Formula	Symmetry	Method	Mean atomic volume [Å3/atom]
Mg<sub>2</sub>ZnCdSe<sub>4</sub>	Cm, no. 8	SOGGA	25